Ga₂BiSbO₈ [Cmmm, no. 65] | BEEF-vdW (remark: without LO-TO splitting) | highest Γ-point phonon frequency 701 1/cm
Ni2Si [Fm-3m] | RPA@r2SCAN | formation energy -0.27 eV atom⁻¹ [observed: Ni2Si (Pnma): formation enthalpy = -139 kJ/mol]
NiCuTe [F-43m] | SevenNet-l3i5 (machine-learned potential) | bulk modulus B 96 GPa
HfTa₂N [P4/nmm, no. 129], at 4 GPa | r2SCAN meta-GGA | softest optical mode frequency at q = 0 (negative if unstable) 75.33 1/cm
Sn₂As₂Te₅ [Cm, no. 8] | r2SCAN meta-GGA (remark: without LO-TO splitting) | highest Γ-point phonon frequency 168 1/cm
Ru₂PtAl₃ [Cmmm, no. 65], at 1.5 GPa | HSE03 (remark: without LO-TO splitting) | highest Γ-point phonon frequency 358 1/cm
Cs2HfBrI5 [I4mm] | DFT (PBEsol) (remark: without LO-TO splitting) | highest Γ-point phonon frequency 191 1/cm
FePt [Fddd] | DFT-LDA | net magnetization 1.60 Bohr magnetons per atom [observed: FePt (L1_0, P4/mmm): saturation moment per atom = 1.7 μB (approximate value, magnetometry)]
rock-salt ZnO, +0.5% uniaxial strain along [001] | HSE06+BSE | index of refraction n at a wavelength of 589 nm accounting for electron-hole attraction 2.243 [observed: unstrained ZnO (P63mc): refractive index = 2 (visible)]
SnB₂TiS₆ [R-3, no. 148], +0.5% biaxial strain in the (0001) plane | HSE06 hybrid DFT | strain perpendicular to the (0001) plane -0.663 %
Zr₃SSe₃Te₂ [P3m1, no. 156] | HSE06+D3(BJ) | theoretical energy band gap 0.00 eV
BaYbB₂O₆ [R-3, no. 148] | PBEsol+U (remark: 4f levels left out) | theoretical energy band gap 0.00 eV
LaPdAuZn [R3m, no. 160] | HSE06 hybrid DFT | electronic DOS in a window of about ±0.2 eV centered on the Fermi energy 0.417 states/eV per atom | average band velocity magnitude at EF 6.775 10⁵ m/s | isotropic shear modulus μ (Hill approximation) 29.97 GPa | aggregate Young's modulus Y (VRH) 80.13 GPa | single-crystal elastic constant C11 133.4 GPa | single-crystal elastic constant C12 67.17 GPa
TiCr5 [C2/m] | PET-OMat-S (machine-learned potential) | V/N 12.2 Å³ per atom
LiCdSb [P6₃mc, no. 186] | PET-OMat-S+D3(BJ) (machine-learned potential) | V/N 23.3 Å³ per atom
InNbO₃ [R3m, no. 160] | HSE12 | V/N 13.6 Å³ per atom